First-principles data

PET-OMAD-S (machine-learned potential) run on Sn2S3Te [R-3m], -2% uniaxial strain along [11-20] finished: energy relative to the unstrained cell = 1.730 meV/atom, uniaxial stress, positive in tension = -1.094 GPa
DFT-PBEsol run on ordered Ge0.5Si0.5C [P3m1, no. 156], +1.2% biaxial strain in the (11-20) plane finished: lowest optical phonon at the zone centre (negative if imaginary) = 201.6 cm⁻¹
DFT-PBEsol run on SnGeBi2Te5 [P1], P1 order with 56% unlike pairs finished: volume = 32.2 Å³ per atom
DFT (r2SCAN) run on Ag1 Li2 P1 [P63/mmc, no. 194], at 3 GPa finished: density of states within about 0.2 eV of the Fermi level = 0.063 states/eV per atom
LAK run on RbAlO2 [Fd-3m] finished: calculated band gap = 4.27 eV
DFT-PBEsol run on Al2 B1 N6 Sc3 [Cm, no. 8] finished: density = 3.296 g/cm³, mean distance to the nearest neighbour = 1.833 Å, lattice constant a = 11.52 Å, lattice constant b = 3.304 Å, lattice constant c = 7.634 Å, β of the conventional cell = 100.3 °
DFT-PBEsol run on anti-ThCr2Si2-type Er2BiO2, at 12 GPa finished: change in volume = -14.26 %
DFT (LDA) run on Se4 Sn1 V1 [P-3m1, no. 164], -3.6% biaxial strain in the (0001) plane, other dimensions held finished: calculated band gap = 0.00 eV